Calculated properties

cubic AsMnNi<sub>6</sub> in Fm-3m
functional: r2SCAN+rVV10
shear modulus G: 90 GPa
Young modulus: 234 GPa

orthorhombic Ba<sub>2</sub>MnSe<sub>3</sub> in Pnma
functional: r2SCAN+rVV10
shear modulus G: 24 GPa
Young modulus: 60 GPa

tetragonal AgIn<sub>3</sub>Sb<sub>2</sub>Te<sub>2</sub> in P-4m2
functional: r2SCAN
shear modulus G: 18 GPa
Young modulus: 46 GPa

cubic O<sub>6</sub>SbSr<sub>2</sub>Y in Fm-3m
functional: r2SCAN
shear modulus G: 73 GPa
Young modulus: 189 GPa

Gd3InN in Pm-3m
functional: r2SCAN
shear modulus G: 60 GPa
Young modulus: 146 GPa

ZnMnFe4O8 in F-43m
functional: r2SCAN
shear modulus G: 68 GPa
Young modulus: 181 GPa

hexagonal ClLi in P6<sub>3</sub>mc
functional: r2SCAN
shear modulus G: 9 GPa
Young modulus: 25 GPa
lab value: ClLi (NaCl structure, Fm-3m): shear modulus = 19.23 GPa (polycrystal, 298 K, Voigt-Reuss-Hill average of single-crystal constants, from single-crystal elastic constants), Young's modulus = 47.97 GPa (polycrystal, 298 K, Voigt-Reuss-Hill average of single-crystal constants, from single-crystal elastic constants)

monoclinic Pa<sub>5</sub>Zn in C2/m
functional: r2SCAN
shear modulus G: 48 GPa
Young modulus: 125 GPa